{"compound": "Sn substituting for Al or Ga at the AlAs/GaAs(001) interface", "system": "areal density 1.56 × 10¹⁴ cm⁻²", "method": "r²SCAN", "E_rel (Ga site, GaAs interior, main interface site = 0) [eV]": 0.04, "relative energy when substituting for Ga in the 8th GaAs atomic layer (main interface site = 0) [eV]": 0.05, "energy with respect to the main interfacial site when substituting for gallium in the fourth atomic layer of GaAs [eV]": 0.08, "E(Ga site, 2nd GaAs atomic layer) − E(main interface site) [eV]": 0.04, "total energy with the impurity replacing Al in the first atomic layer of AlAs minus that with it at the main interface site [eV]": 0.00, "E_rel (Al site, AlAs interior, main interface site = 0) [eV]": -0.02}